DFT results

| Compound | Space group | System | Method | Net spin on the atom (in its Voronoi cell) [electrons] |
|---|---|---|---|---|
| Si | - | iron–hydrogen defect pair (Fe(i)–H(i)), charge +1, spin 1, about Cs symmetry, nucleus: Si with 1 H at 1.64 Å, 4 Si at 2.36 to 2.55 Å and 1 Fe at 2.44 Å, 2.44 Å from the atom with the most spin | r2SCAN on HSE06 geometries | -0.038 |
| 4H-SiC | P63mc | substitutional copper impurity at the silicon site (Cu(Si)), 4H polytype, charge -2, spin 1/2, on the hexagonal site of Si, about Cs symmetry, nucleus: Si with 4 C at 1.82 to 1.90 Å, 3.08 Å from the atom with the most spin, mean of 4 alike | PBEsol on HSE06 geometries | 0.004 |